We ran WC on CaCu₂Zn₉ (space group P6/mmm) and found that its electronic density of states near the Fermi level (within about 0.4 eV) is 0.256 states/eV per atom. We ran PBEsol+U on the (001) surface of CrBr2 (space group P42/mnm) (3.7 Å film) (remark: doubtful: it includes the strain energy of another functional's geometry) and found that its surface energy per unit area is 0.24 J/m². We ran HSEsol on a (010)-oriented surface of In₂GaSb₃ (space group Imm2) (film thickness 20.3 Å) and found that its E_vac − E_VBM is 4.86 eV. When YbGa (space group Pm3̄m) is calculated with r²SCAN+D3(BJ) (remark: doubtful: it includes the strain energy of another functional's geometry), the formation energy from the elements is -0.68 eV/atom. We ran PBEsol on La₂Pd₆Al (space group R3̄m) and found that its formation energy from the elements is -0.84 eV/atom. We ran PBEsol on Pt₂CoNi₃Cu₆ (space group Cm) and found that its formation energy from the elements is 0.00 eV/atom. When a (101)-oriented surface of Cs₂RuO₂Cl₄ (space group I4/mmm) (film thickness 11.6 Å) is calculated with r²SCAN+rVV10, the surface energy per unit area is 0.14 J/m². When HfSiC₂ (space group P4̄m2) is calculated with MN12-SX, the calculated widest band gap in the vicinity of the Fermi level is 0.617 eV and the calculated E_gap (HOMO-LUMO) is 0.617 eV. We ran r²SCAN+D3(BJ) on a (110)-oriented surface of CsKAgSb (space group Ama2) (film thickness 12.8 Å) and found that its surface energy per unit area is 0.60 J/m². When a (010)-oriented surface of ordered Cd₀.₆Zn₀.₄Te (space group Cm) (film thickness 8.9 Å) is calculated with HISS (remark: doubtful: it includes the strain energy of another functional's geometry), the surface energy per unit area is 0.27 J/m². We ran r²SCAN+rVV10 on the (010) surface of In2Al3Sb5 (space group Imm2) (11.1 Å film) and found that its E_vac − E_VBM is 4.94 eV. We ran r2SCAN on a neutral gallium self-interstitial in Sr₅InGa₅ (space group P6̄m2) (pure-element reservoirs, 33-atom supercell) (remark: doubtful: it includes the strain energy of another functional's geometry) and found that its ΔEf is 1.05 eV. When a (101̄0)-oriented surface of SrPdIn (space group P6̄2m) (film thickness 19.6 Å) is calculated with r²SCAN+D3(BJ)-ATM, the work function Φ is 2.52 eV. We ran PBEsol on a (112̄0)-oriented surface of MgLaPt₄Al₂ (space group R3̄m) (film thickness 10.7 Å) and found that its electronic density of states near the Fermi level (within about 0.2 eV) is 0.417 states/eV per atom. When Cs₂K₂Mg₄SbAs₃ (space group I4mm) is calculated with LDA (remark: doubtful: it includes the strain energy of another functional's geometry), the formation energy from the elements is -0.74 eV/atom. We ran r2SCAN on ZrTiSn (space group P31m) and found that its electronic density of states near the Fermi level (within about 0.4 eV) is 0.701 states/eV per atom. When selenium substituting for oxygen (site 2 of 4) in SrBi₂O₄ (space group C2/m) (1-in-16 replacement) is calculated with SevenNet-l3i5 (machine-learned potential) (remark: doubtful: it includes the strain energy of another functional's geometry), the substitution energy E_sub is 1.62 eV. When copper substituting for manganese in a sheet of HMnCl₃ (1-in-6 replacement) is calculated with r²SCAN+rVV10 (remark: not the ground state; doubtful: the cell isn't fully relaxed), the E_vac − E_VBM is 6.39 eV. When a (001)-oriented surface of SrPtH₄ (space group Immm) (film thickness 10.5 Å) is calculated with PBEsol, the surface energy per unit area is 0.27 J/m². We ran HSE06 on a (001)-oriented surface of ZrNb₂Mo₂ (space group Cmcm) (film thickness 9.3 Å) and found that its calculated energy gap is 0.00 eV. We ran SevenNet-0 (machine-learned potential) on a neutral vacancy on the aluminum sublattice (site 1 of 4) in Rh₂Ni₅Al₇ (space group P2/m) (pure-element reservoirs, 28-atom supercell) and found that its ΔEf is 1.86 eV. When a (100)-oriented surface of Pd₃Au₃Cu₂ (space group Immm) (film thickness 7.8 Å) is calculated with PBEsol, the calculated energy gap is 0.00 eV. When a neutral sulfur-on-selenium antisite (site 2 of 4) in ordered PbS₀.₁₂₅Se₀.₈₇₅ (space group Pmmm) (32-atom supercell) is calculated with revM11, the calculated widest band gap in the vicinity of the Fermi level is 5.607 eV and the calculated E_gap (HOMO-LUMO) is 5.607 eV. We ran HSE06 on a (110)-oriented surface of Mn₃FeNi₂ (space group P4/mmm) (film thickness 4.0 Å) and found that its electronic density of states near the Fermi level (within about 0.2 eV) is 0.319 states/eV per atom, its spin polarisation near the Fermi level is -19.20 % and its maximum atom-resolved spin moment is 4.105 μB. When oxygen substituting for sulfur (6-fold site) in BaHfS₃ (space group Cmmm) (1-in-18 replacement) is calculated with r2SCAN, the unit-cell edge length a is 6.874 Å, the lattice constant b is 14.39 Å, the lattice constant c is 4.964 Å, the average distance from the dopant site to its 2 nearest neighbors is 1.979 Å and the ΔV_atom/V_atom is -2.456 %. We ran r2SCAN on a (010)-oriented surface of NiB (space group Pnma) (film thickness 8.9 Å) and found that its electronic density of states near the Fermi level (within about 0.2 eV) is 0.356 states/eV per atom. When Cd₄Zn₆Se₃STe₆ (space group Cm) is calculated with PET-MAD-S 1.6+D3(BJ) (machine-learned potential), the speed of sound (shear waves, polycrystal) is 1.872 km s⁻¹ and the elastic-constant Debye temperature TD is 206.3 K. When Hf₄SnC₂Se (space group P6̄m2) is calculated with PBEsol, the electronic density of states near the Fermi level (within about 0.4 eV) is 0.288 states/eV per atom. We ran r2SCAN on TaNb4Si3 (space group I4/mcm) and found that its calculated energy gap is 0.00 eV. We ran r²SCAN+D3(BJ) on Nb₂WVS₈ (space group Pmm2) and found that its formation energy from the elements is -1.16 eV/atom. When a (112̄0)-oriented surface of CaMg₂AsSb (space group P3m1) (film thickness 9.0 Å) is calculated with r2SCAN, the E_vac − E_VBM is 4.54 eV. When the (11-20) surface of Ga4NP3 (space group P3m1) (7.4 Å film) is calculated with HSE06, the E_vac − E_VBM is 5.89 eV.